Calculated properties

Calculations on gaseous SeH(hmds) (name: (bis(trimethylsilyl)amido)hydridoselenium) with binary-encounter-Bethe (BEB) theory on Hartree-Fock orbitals with an ωB97M-V threshold (remark: not checked against measurements) yield an electron-impact total ionization cross section (TICS) at 10 eV of 0.357 Å², an electron-impact total ionization cross section (TICS) at 12 eV of 1.20 Å², an electron-impact total ionization cross section (TICS) at 15 eV of 3.75 Å², an electron-impact total ionization cross section (TICS) at 20 eV of 10.8 Å², an electron-impact total ionization cross section (TICS) at 30 eV of 20.6 Å² and an electron-impact total ionization cross section (TICS) at 50 eV of 28.2 Å². With DD-r²SCAN, we obtain for an O interstitial adjacent to an O interstitial in β-Si3N4 (P63/m, No. 176) (net spin moment: 1 μB for charge -1, 0 μB for charge -2) (remark: such barriers missed their lab check, and real ones can be far lower) a classical thermal barrier for electron capture from the 1D configuration-coordinate model, starting charge state -1 of 1.63 eV, a Marcus activation energy for electron capture by the defect in charge state -1 of 0.72 eV and a Marcus hole-capture barrier, q = -2 of 0.36 eV. Calculations on N on O's site next to Zr on Hf's site in HfO2 (Pca21) (charge 0, spin 1/2, on the O site with 3 Hf at a mean 2.10 Å, about C1 symmetry, nucleus: N with 2 Hf at 2.10 to 2.18 Å and 1 Zr at 2.19 Å, part of the defect and with the most spin) with DD-PBE0 on HSE06 geometries (remark: the electron may be partly the host's own) yield a ¹⁴N isotropic hyperfine coupling constant of 17.7 MHz, an axial part b of the ¹⁴N hyperfine interaction (A∥ = a_iso + 2b) of 36.8 MHz, a ¹⁴N quadrupole coupling constant e²qQ/h of 6.06 MHz and an integrated spin magnetization in the atom's Voronoi volume of 0.835 electrons. With r²SCAN, we obtain for a H interstitial adjacent to N replacing O in alpha-SnO (P4/nmm, No. 129) (net charge 0 e) a mean Bader charge on 2 O atoms at 3.7 Å from the defect centre of -1.32 e, a Bader charge of one O atom 4.0 Å from the defect center of -1.32 e, a Bader charge of one O atom 4.1 Å from the defect center of -1.31 e, a Bader charge of one O atom 4.4 Å from the defect center of -1.32 e and a Bader charge of one O atom 5.5 Å from the defect center of -1.31 e.